Compound	Space group	Case	Method	Remark	Lowest Γ-point phonon frequency excluding acoustic modes (imaginary reported as negative) [cm-1]
silver copper gallium oxide (AgCuGa₂O₄)	P-6m2	ε_biax = -3.6% in the (0001) plane, all other strains zero	r2SCAN	-	37.16
indium gallium aluminum nitride (In₂GaAl₂N₅)	I-4m2	-	SevenNet-l3i5 (machine-learned potential)	-	88.38
fluorite-type mercuric fluoride	-	-	rev-vdW-DF2	-	190.2
La2N	P4/mmm	-	LDA	-	95.13
zinc-blende BeSe	F-43m	-2.4% biaxial strain in the (111) plane	HSE06	-	525.5
zirconium tungsten cobalt silicide (ZrWCoSi₂)	I-4m2	(110) biaxial strain, ε = +3%	SevenNet-l3i5 (machine-learned potential)	-	-55.64
In4N3As	Pmm2	-	GFN1-xTB (tight binding)	-	22.62
CsCl-type PdAl	-	(001) biaxial strain, ε = -1.2%	PBEsol	doubtful: the k-mesh, or the interpolation on it, may be too coarse	239.0
barium tin nitride (BaSnN₂)	P4/nmm	-	PBEsol	-	79.29
ordered Ge₃.₅Si₁.₅C₂	R3m	-	PET-MAD-S 1.6 (machine-learned potential)	-	47.52
NiZn5	R32	-	r2SCAN	-	105.5
tantalum vanadium oxide (TaVO₅)	P-1	-	PET-MAD-S 1.6 (machine-learned potential)	-	56.51